Computed values

Within PET-OMat-S (machine-learned potential), a two-dimensional (2D) nanosheet of Se₃TeTiW (biaxial in-plane strain ε = +0.75%) is found to have a ΔE vs. the undeformed cell of 1.113 meV atom⁻¹ and a mean in-plane 2D stress (positive = tensile) of 0.692 N/m.
Within PBEsol, Bi2ScAlO6 [P4/mmm] (at 6 GPa) is found to have an electron effective mass m* of 0.16 m_e.
When GeS (alpha-SnS type, Pnma) is measured, the bulk modulus is 40.7 GPa. Within SCAN, rock-salt germanium monosulfide [Fm-3m] is found to have a B0 of 71 GPa.
Within MACE-MPA-0 (machine-learned potential), trigonal cobalt platinum nickel silicide CoPtNiSi₆ [P3m1] (remark: without LO-TO splitting) is found to have a highest phonon wavenumber at q = 0 (without LO–TO splitting) of 363 cm^-1.